Calculated properties

r2SCAN+rVV10 gives Y5Fe2Te2 in Cmcm a mean Bader charge on yttrium atoms of 1.31 e, a mean Bader charge on iron atoms of -1.67 e and a mean Bader charge on tellurium atoms of -1.60 e.

r²SCAN predicts that Cs2Ga3(As3O10)(AsO4)2 in C2/c has a mean Bader charge on cesium atoms of 0.92 e, a mean Bader charge on gallium atoms of 2.09 e, a mean Bader charge on arsenic atoms of 2.85 e and a mean Bader charge on oxygen atoms of -1.24 e.

r²SCAN gives tetragonal Cs$_3$MgH$_5$ in I4/mcm a mean Bader charge on cesium atoms of 0.78 e, a mean Bader charge on magnesium atoms of 1.60 e and a mean Bader charge on hydrogen atoms of -0.79 e.

r²SCAN predicts that orthorhombic MnAu$_2$ in Cmcm has a mean Bader charge on manganese atoms of 1.02 e and a mean Bader charge on gold atoms of -0.51 e.

r²SCAN predicts that Y2HfRh2 in P4/mbm has a mean Bader charge on yttrium atoms of 1.56 e, a mean Bader charge on hafnium atoms of 0.76 e and a mean Bader charge on rhodium atoms of -1.95 e.

r²SCAN predicts that orthorhombic Fr$_2$KAm$_2$Si$_4$O$_{14}$ in Cmmm has a mean Bader charge on francium atoms of 0.91 e, a mean Bader charge on potassium atoms of 0.85 e, a mean Bader charge on americium atoms of 2.52 e, a mean Bader charge on silicon atoms of 3.33 e and a mean Bader charge on oxygen atoms of -1.50 e.

r²SCAN gives hexagonal Sc$_3$Pd$_2$CuIn$_3$ in P$\bar{6}$2m a mean Bader charge on scandium atoms of 1.56 e, a mean Bader charge on palladium atoms of -1.50 e, a mean Bader charge on copper atoms of -0.73 e and a mean Bader charge on indium atoms of -0.32 e.

r²SCAN predicts that SrSn4(PO4)6 in R-3 has a mean Bader charge on strontium atoms of 1.73 e, a mean Bader charge on tin atoms of 2.77 e, a mean Bader charge on phosphorus atoms of 3.91 e and a mean Bader charge on oxygen atoms of -1.51 e.